Simulation summary

Compound & Symmetry & Case & lab value & Theory & Calculated smallest direct gap [eV] \\
\hline
InAlN$_{2}$ & P3m1, trigonal & (11-20)-plane biaxial strain: +0.5% & Al0.5In0.5N (alloy, wurtzite, P63mc): optical gap = 2.56 eV (film, sputtered on sapphire, degenerate n-type 10^20-10^21 cm-3, Burstein-Moss shifted) & HSE06 & 2.025 \\